TaMoO<sub>4</sub> (space group Cmmm), (100) slab, 6.9 Å thick; BEEF-vdW (remark: doubtful: it includes the strain energy of another functional's geometry); surface energy per unit area 0.96 J/m2
Hf3ZnGa3 (space group C2/m), Ge substituting for Ga (next to 1 Ga, 5 Hf and 3 Zn), 1 in 18; r²SCAN; a-axis lattice constant 10.11 Å; b-axis length 3.946 Å; c lattice constant 13.13 Å; mean dopant–neighbour distance over the 9 closest atoms 2.722 Å; atomic volume change ΔΩ/Ω<sub>0</sub> -0.011 %
CuAgIrBr<sub>6</sub> (space group R3); r2SCAN+D3(BJ); net magnetization 0.11 Bohr magnetons per atom
Cu<sub>2</sub>InSeS<sub>2</sub> (space group Cc), (010) slab, 5.8 Å thick; LDA; D(E) averaged from about 0.2 eV below to about 0.2 eV above E<sub>F</sub> 0.927 states/eV per atom
Ca<sub>6</sub>AuAg (space group I4/mmm), neutral interstitial argon, periodic cell with 32 atoms; rMS-RPBEl; D(E) averaged from about 0.4 eV below to about 0.4 eV above E<sub>F</sub> 0.818 states/eV per atom
Ru<sub>3</sub>AuAl<sub>4</sub> (space group Pmmm), cobalt on the ruthenium site (14-fold site), 1/12 substitution; r²SCAN; a-axis lattice constant 3.079 Å; b-axis length 4.191 Å; c lattice constant 8.459 Å; mean dopant–neighbour distance over the 14 closest atoms 2.766 Å; atomic volume change ΔΩ/Ω<sub>0</sub> -0.669 %
Sn<sub>2</sub>WMoS<sub>8</sub> (space group P3m1), neutral vacancy on the tin sublattice (site 1 of 2), periodic cell with 36 atoms; r2SCAN+D3(BJ)-ATM; calculated ε(lowest unoccupied) − ε(highest occupied) 0.000 eV
LiCaSb (space group Pnma), neutral vacancy on the lithium sublattice, 24-site supercell, all Δμ = 0 relative to the elemental phases; BEEF-vdW (remark: doubtful: it includes the strain energy of another functional's geometry); ΔE<sub>f</sub> 1.39 eV